DFT results

PET-OMat-S (machine-learned potential) predicts that HgCd₃S₂Te₂ (P3m1) has an elastic modulus C44 of 11.89 GPa.